Computed values

Calculations on B4 Mg1 Os3 (space group Cmcm) with r2SCAN + SOC (remark: The undoped crystal's own electrons and holes change the coefficient by 10 μV/K or more up to 10²¹ per cm³ at 300 K, up to 10²¹ at 600 K and up to 10²¹ at 900 K, and the second set's often at heavier doping and lower temperature too. Those values, of which some even have their sign reversed, hang on the overlap, and on giving electrons and holes the same relaxation time. r2SCAN can close a real gap. HSE06 gives these bands no gap) yield a undoped Seebeck coefficient (c, 300 K) of 2 μV/K.
With r2SCAN + SOC, we obtain for Ba2ZrTiS6 (space group R-3m) (remark: The undoped crystal's own electrons and holes change the coefficient by 10 μV/K or more up to 10¹⁸ per cm³ at 300 K, up to 10¹⁹ at 600 K and up to 10²⁰ at 900 K, and the second set's often at heavier doping and lower temperature too. Those values, of which some even have their sign reversed, hang on the gap, and on giving electrons and holes the same relaxation time. r2SCAN usually makes a gap too narrow. HSE06 gives these bands a gap of 0.64 eV) a undoped Seebeck coefficient (a, 900 K) of -5 μV/K.
Calculations on half-Heusler ZrCoBi with HSE06 + SOC yield a undoped Seebeck coefficient (600 K) of 114 μV/K and a undoped Seebeck coefficient (900 K) of -4 μV/K.
Calculations on Al1 In1 O6 Zn3 (space group R3m) with r2SCAN + SOC yield a undoped Seebeck coefficient (a, 900 K) of -789 μV/K and a undoped Seebeck coefficient (c, 900 K) of -1063 μV/K.